Calculated properties

At the B3LYP-D4/C-PCM with 12 explicit outer waters level, aqueous-phase [Ru(C10H13N2O8)(H2O)] (octahedral, doublet, ligand bound by 2 amine N and 3 carboxyl O, protonated at carboxyl O; ligand, in any protonation state: ethylenediaminetetraacetate) shows an avg. d(Ru–O_carboxyl) of 2.020 Å, a mean Ru–N_amine distance of 2.115 Å, a mean Ru–O(aqua) distance of 2.135 Å, a number of solute–outer water hydrogen bonds with the solute as donor of 2 and a total number of HBs accepted from the outer solvating waters of 6.